Calculated properties

crystal	space group	system	functional	result
Cd3 Mg4 Mn1 S4 Te4	Cm, No. 8	+3% uniaxial deformation along [010]	HSE06	largest spin moment on one atom 4.507 μB
Bi1 Cl6 Cs1 Mn1	P312, No. 149	-	LDA	largest spin moment on one atom 4.231 μB; magnetocrystalline anisotropy (positive for an easy axis) 0.027 meV/atom; magnetocrystalline anisotropy per volume (positive for an easy axis) 0.136 MJ/m³; orbital moment of the most magnetic element 0.007 μB
Ca1 Fe1 N2 Sr1	C2/m, No. 12	-	AK13	largest spin moment on one atom 3.049 μB
Mo2 Nb1 Se4 Te2	P-6m2, No. 187	+1.6% strain along [11-20], no Poisson relaxation	HSE06+D3(BJ)	largest spin moment on one atom 0.344 μB